rev-vdW-DF2 gives the elementary step Rh(CH₂CHCH₂)(CO)₂* → Rh(CH₂CHCH)(CO)₂* + H* on O-covered Rh(211) with 7.5 preadsorbed O atoms per nm² (periodic surface cell of 1.07 square nanometres) (remark: the layer rearranges into a higher form than its reference, and a lower one may exist) a dTS(C-H), breaking bond of 1.72 Å, a magnitude of the imaginary frequency at the transition state in the rigid-slab approximation of 626 1/cm, a transition-state net Bader charge of the adsorbate of -0.05 e and a ΔE_ZPE‡ for the forward reaction of -0.13 eV.

rev-vdW-DF2 predicts that the step 1,5-COD* → cyclo[CH₂CH₂CHCHCH₂CHCHCH]* + H* at Ir(100) (cod: 1,5-cyclooctadiene) has a dTS(C-H), breaking bond of 1.18 Å, a magnitude of the imaginary frequency at the transition state in the rigid-slab approximation of 189 1/cm, a transition-state net Bader charge of the adsorbate of -0.09 e and a ΔE_ZPE‡ for the forward reaction of -0.05 eV.

rev-vdW-DF2 gives the reaction NiCp2* → Ni(cyclo[CCHCHCHCH])(Cp)* + H* on Al-terminated Ni2Al3(10-11) a dTS(C-H), breaking bond of 1.75 Å, a magnitude of the imaginary frequency at the transition state in the rigid-slab approximation of 960 1/cm, a transition-state net Bader charge of the adsorbate of -1.57 e and a ΔE_ZPE‡ for the forward reaction of -0.18 eV.